Computed values

At the r²SCAN+U level, HgMnSe2O8 (C2/m, monoclinic) shows an electrons per atom (filled shells, Hg 5d) of 9.9, a band centre from the valence band top (filled shells, Hg 5d) of -5.64 eV, an electrons per atom (filled shells, Mn 3d) of 5.1, a band centre from the valence band top (filled shells, Mn 3d) of -2.09 eV, an electrons per atom (filled shells, Se 4p) of 1.4 and a band centre from the valence band top (filled shells, Se 4p) of -6.71 eV. At the r²SCAN level, Sr2AgP2O8 (C2/m, monoclinic) shows a mean Bader charge (Ag) of 1.07 e, a mean Bader charge (Sr) of 1.70 e, a mean Bader charge (P) of 3.85 e and a mean Bader charge (O) of -1.52 e. According to r²SCAN, CuLi2P (P6_3/mmc, hexagonal) has a permittivity at 633 nm (ε1) of 11 and a permittivity at 633 nm (ε2) of 3.0. According to r²SCAN, YPtZn2Al (Imm2) has a mean Bader basin volume (Y) of 15.7 Å³, a mean Bader basin volume (Pt) of 28.8 Å³, a mean Bader basin volume (Zn) of 18.0 Å³ and a mean Bader basin volume (Al) of 10.3 Å³. At the r²SCAN+rVV10 shifted to the HSE06 gap level, C17H13N (C2/c, monoclinic) shows an onset of direct absorption at 1 per μm of 4.15 eV, a calculated onset above band gap of 0.08 eV, an onset of direct absorption at 10 per μm of 4.22 eV, a direct absorption at 589 nm of 0.00 per μm and an efficiency of an ideal solar cell 0.5 μm thick by direct absorption of 0.0 %. According to r²SCAN+rVV10, InSeS (P21/c) has a field gradient Vzz (In) of 10.2 ×10²¹ V/m², a field gradient's asymmetry (In) of 0.17, a quadrupole coupling size (In) of 190 MHz, a highest NQR line (In) of 31.6 MHz, a field gradient Vzz (Se) of 46.0 ×10²¹ V/m² and a field gradient's asymmetry (Se) of 0.08. According to r²SCAN, PtMo2Ti3 (Cmmm, orthorhombic) has a permittivity at 633 nm (ε1) of -3.4 and a permittivity at 633 nm (ε2) of 26. According to r²SCAN, InPd4Sc3 (R-3m, rhombohedral) has an absorption of a small sphere in water (400 to 700 nm) of 25 μm²/μm³ and an absorption of a small sphere in water (700 to 1350 nm) of 6.8 μm²/μm³. According to r²SCAN, La8Cu2Au (C2/m) has a mean Bader basin volume (La) of 29.9 Å³, a mean Bader basin volume (Cu) of 29.4 Å³ and a mean Bader basin volume (Au) of 37.4 Å³. According to r²SCAN, In2Pd2Ba (I4/mmm, tetragonal) has a mean Bader charge (Ba) of 1.28 e, a mean Bader charge (Pd) of -0.83 e and a mean Bader charge (In) of 0.19 e. According to r²SCAN+rVV10, CuTlCsCl4 (P2_1/m, monoclinic) has a nearest neighbours (Cu–Cl) of 2.22 Å, a nearest neighbours (Tl–Cl) of 3.07 Å and a nearest neighbours (Cs–Cl) of 3.43 Å. At the r²SCAN shifted to the HSE06 gap level, PdMgY2O6 (R-3, rhombohedral) shows a refractive index at 589 nm (across c) of 2.30 and a refractive index at 589 nm (along c) of 2.29. At the r²SCAN+rVV10 level, SnRb6Cl8 (R-3, rhombohedral) shows an energy above hull of 35 meV/atom, a cohesive energy of 3.32 eV/atom, a density of 3.07 g/cm³ and a formation energy with spin-orbit coupling of -2.056 eV/atom. According to r²SCAN+rVV10, Ag3KRb2P2 (R-3m, rhombohedral) has a volume of 27.5 Å³/atom. According to r²SCAN+U, Tl2NiVF6 (Fm-3m) has an electrons per atom (filled shells, Tl 6s) of 1.9, a band centre from the valence band top (filled shells, Tl 6s) of -4.46 eV, an electrons per atom (filled shells, Tl 6p) of 0.5, a band centre from the valence band top (filled shells, Tl 6p) of -6.09 eV, an electrons per atom (filled shells, Ni 3d) of 8.1 and a band centre from the valence band top (filled shells, Ni 3d) of -4.96 eV. At the r²SCAN+rVV10 level, MnN2F2 (C2/m, monoclinic) shows a mean Bader charge (Mn) of 1.63 e, a mean Bader charge (N) of 0.00 e and a mean Bader charge (F) of -0.82 e.